DFT results

| crystal | symmetry | case | functional | result |
|---|---|---|---|---|
| MoOBr2I2 | C2/m | - | vdW-DF-cx | frequency of the lowest Γ-point optical mode (negative values denote imaginary frequencies) 52.22 cm-1 |
| Co2RhNi3Zn6 | Immm | - | PBEsol | cell volume per atom 11.7 Å³/atom |
| Na2PtSe2 | Cmc21 | +2.4% uniaxial strain along [010] | HSE06 | lattice parameter a 3.695 Å; lattice parameter b 11.07 Å; c-axis lattice parameter 11.24 Å; density 5.763 g/cm^3; average nearest-neighbour interatomic distance 2.680 Å; d_min(Pt–first shell) 2.470 Å |
| La2Zn3NiAl2 | P3m1 | - | LDA | DOS near EF (about ±0.2 eV) 0.646 states/eV per atom |